crystal & space group & system & functional & remark & result \\
\hline
non-crystalline HfO$_2$ with 6.7 surface OH groups per square nanometer & - & bis(cyclopentadienyl)dimethylhafnium adsorbed on a full inhibitor layer of aniline (bound by aniline + OH* → C6H6N* + H2O; 4.2 per nm²), 1.19 nm² cell, gas at 10 Pa & transition-state theory on r2SCAN+rVV10 & not checked against measurements; one patch of a glass that a learned potential made; with estimated vibrations & log10(θ) at adsorption-desorption equilibrium for the intact molecule, 250 °C, reactions ignored -8.3 \\
self-trapped holes (a peroxide at charge +2) in amorphous Ga-Zn oxide (Ga:Zn = 1:5) & - & on atoms within a few Å of an O site at the top of the valence band, originally bonded to Zn at 1.89 Å, Zn at 1.90 Å, Zn at 1.92 Å & HSE06 (relaxed in HSE06) & a learned potential made the glass; not checked against measurements, and a related check on crystals missed; one site in one model & effective correlation energy U_eff -0.10 eV \\
a-InGaZnO$_4$ at a low density of 4.75 g/cm³ & - & O atom (bonded to 2 In and 1 Ga; 2.94 Å from the defect) at an O vacancy (charge 0; the missing O was bonded to 2 Ga and 1 Zn; nearest metals Zn at 1.3 Å, Ga at 1.6 Å, Ga at 1.7 Å, Ga at 3.5 Å and In at 3.8 Å) & LAK on r2SCAN geometries & such values missed their lab check; a learned potential made the glass & C_Q (e²qQ/h) of ¹⁷O 4.37 MHz \\
AgInLi$_2$ & F$\bar{4}$3m, No. 216 & - & r2SCAN+SOC & not checked against measurements & resistivity–mean free path product, constant-λ approximation 9.83 ×10⁻¹⁶ Ω m² \\